Computed values

Q: What does r2SCAN+rVV10 give for (cyclopentadienyl)tris(dimethylamido)hafnium adsorbed on a full inhibitor layer of butyl(dimethylamino)dimethylsilane (bound by SiMe2(nBu)(NMe2) + H* → SiC6H15* + C2H7N; 2.1 per nm²), less one molecule per cell, on amorphous SiO2 with 4.1 OH per 100 Å² of surface (1.45 nm² of surface per supercell) (remark: one patch of a glass that a learned potential made; the slab has a lower form)?
A: The minimum N(molecule)–H(surface) distance is 1.65 Å, the h(Hf) of the precursor above the uppermost heavy atom of the unperturbed layer is -1.0 Å and the Bader charge of the adsorbate is 0.09 e.